Simulation summary

Formula & Space group & System & Functional & Remark & Electrical resistivity at 300 K [μΩ cm] \\
\hline
orthorhombic Ta-Nb-Pd compound TaNbPd$_4$ & Pmmm, No. 47 & - & DFT (PBEsol) & - & 13.3 \\
tetragonal strontium calcium rhodium germanide (SrCaRh$_2$Ge$_2$) & P4mm, No. 99 & - & DFT (r2SCAN) & - & 43.7 \\
rhombohedral Ba-Pt compound BaPt & R$\bar{3}$m, No. 166 & - & DFT (r2SCAN) & doubtful & 45.1 \\
cubic Ir-Co compound Ir$_3$Co & Pm$\bar{3}$m, No. 221 & - & DFT (r2SCAN) & doubtful: a missing or small moment may come from starting with too little spin, or none & 9.5 \\
tetragonal Ti$_3$VC$_2$N$_2$ & P4mm, No. 99 & - & DFT (r2SCAN) & doubtful & 91.1 \\
trigonal hafnium tantalum niobium carbide (HfTaNbC$_3$) & P3m1, No. 156 & (11$\bar{2}$0)-plane biaxial strain: -1.2% & DFT (r2SCAN) & - & 22.8 \\
tetragonal Ru-Pt-Ag-Al compound RuPt$_2$AgAl$_2$ & P$\bar{4}$m2, No. 115 & - & DFT (PBEsol) & - & 30.3 \\
trigonal Ru-Ir-Ag compound Ru$_3$Ir$_2$Ag & P3m1, No. 156 & - & DFT (PBEsol) & - & 13.7 \\